When BaPd2SnAs (I4/mmm) is calculated with DFT (r2SCAN), the DOS at the Fermi level is 0.36 per eV per atom.
When tetragonal CrGaO6Pt (#102) is calculated with DFT (r2SCAN), the DOS at the Fermi level is 0.078 per eV per atom.
We ran DFT (r2SCAN) on monoclinic Ca3Cu3Ge (#12) and found that its DOS at the Fermi level is 0.45 per eV per atom.
We ran DFT (r2SCAN) on tetragonal HfPdZr (#129) and found that its DOS at the Fermi level is 0.60 per eV per atom.